First-principles data

According to r2SCAN+rVV10, a freestanding (0001)-oriented film of wurtzite AlN (P63mc, 3 cation layers thick) (2×2 cell, with 1 × (N³⁻ added on the positive face and N³⁻ taken off on the negative face) per 33 Å² cell) (remark: not checked against measurements) has a ⟨M–N⟩ bond length of 3-coordinated N at the positive polar (P⁺) termination of 1.91 Å, a mean Bader charge of 3-coordinate nitrogen at the positively polarised face of -2.08 e, a ⟨M–N⟩ bond length of 4-coordinated N at the positive polar (P⁺) termination of 1.91 Å and a mean Bader charge of 4-coordinate nitrogen at the positively polarised face of -2.39 e.